Task: estimate the HSE06 on r2SCAN geometries result for an O atom (bonded to 2 In and 2 Zn at 1.95 to 2.22 Å) in amorphous indium gallium zinc oxide with an atomic ratio of In:Ga:Zn = 3:1:1 (quenched sample no. 7, free of defects) (remark: such values missed their lab check; a learned potential made the glass; the sign means little, as η is near 1).
Answer: quadrupole coupling C_Q of ¹⁷O -2.62 MHz